According to GGA-PBE, a neutral vacant Te site (site 1 of 6) in a sheet of BiSb3Te6 (20-atom cell) (remark: doubtful) has an ionization potential (IP) of 4.72 eV. According to GGA-PBEsol, the (110) surface of CsCl-type LiAg (Pm-3m) (6.7 Å film) (remark: doubtful: it includes the strain energy of another functional's geometry) has an E_surf of 0.76 J/m^2. At the RPBE+D3 level, AlInO3 (R3c, No. 161) shows a formation energy per atom of -2.15 eV/atom. According to PBE+D3(BJ), SnPtS2Se2 (C2/m) has a mean atomic volume of 22.5 Å³ per atom. According to r²SCAN, a neutral vacant Cu site in stannite SnHgCu2Se4 (32-atom cell) has a mean radial displacement of the defect's first coordination shell (positive outward) of -0.069 Å and a maximum host-atom displacement Δr_max of 0.134 Å. At the PET-OMat-S (machine-learned potential) level, Co on the Cr site (next to 1 N) in Cr2Nb2CN (P4mm, No. 99) (1 in 8) shows a substitutional energy of 0.46 eV. According to optB86b-vdW, a (001)-oriented film of CuAg (about 9 Å thick, with Ir for the outermost Ag) has a workfunction of 5.58 eV. At the GGA-PBEsol level, the (0001) surface of omega-Zr (P6/mmm) (14.5 Å film) shows an E_surf of 2.21 J/m^2. As measured, Zr (α (hcp), P63/mmc) has a mean surface energy of 1.9 J/m². At the GGA-PBE level, a neutral vacant Cu site in CuCo (R-3m, No. 166) (32-atom cell) shows a density of states N(E) averaged over approximately EF ± 0.4 eV of 0.976 states/eV per atom, a spin polarization near the Fermi level of -62.11 %, a net magnetic moment of the simulation cell (spin only) of 24.26 Bohr magnetons and a largest local spin magnetic moment μ_spin of 1.566 Bohr magnetons. According to MACE-MPA-0 (machine-learned potential), a (10-10) slab of ZrHf2C3 (P-3m1, No. 164) (5.7 Å film) has an E_surf of 3.56 J/m^2. At the rSCAN level, ScSi2TaO8 (I-4m2) shows a calculated widest DOS gap near the Fermi level EF of 4.009 eV and a calculated electronic gap between occupied and empty levels of 4.009 eV. At the GGA-PBEsol level, Pb3SSeTe (P3m1, No. 156) shows a CBM effective mass of 0.12 m₀. According to PET-OMAD-S (machine-learned potential), the (10-10) surface of WMoN2 (P-3m1) (9.8 Å film) has an E_surf of 1.96 J/m^2. At the PET-OMAD-S (machine-learned potential) level, B12P6As3Bi2Sb (Pm, No. 6) shows an aggregate shear-wave velocity VS of 4.189 km/s and a θD from elastic constants of 576.4 K. At the PET-MAD-S 1.6+D3(BJ) (machine-learned potential) level, a (11-20) slab of GaIn3N4 (R3m, No. 160) (3.4 Å film) shows an E_surf of 1.36 J/m^2. At the PET-MAD-S 1.6 (machine-learned potential) level, Sn5HfC6 (P31m, No. 157) (remark: doubtful: the cell and its end members may not have kept one structure) shows a SnC–HfC mixing energy (P63mc endmembers as reference) of 85.72 meV per atom.